| compound | case | method | remark | quadrupole coupling C_Q of ¹⁷O [MHz] |
|---|---|---|---|---|
| amorphous InGaZnO4 (cooled at 3 K/ps) | O atom (bonded to 2 In and 1 Ga; 3.22 Å from the defect) at an O vacancy (charge +2; the missing O was bonded to 2 In and 1 Ga; nearest metals In at 2.5 Å, In at 2.6 Å, Ga at 2.6 Å, Ga at 3.2 Å and Zn at 3.2 Å) | LAK on r²SCAN geometries | such values missed their lab check; a learned potential made the glass | 4.57 |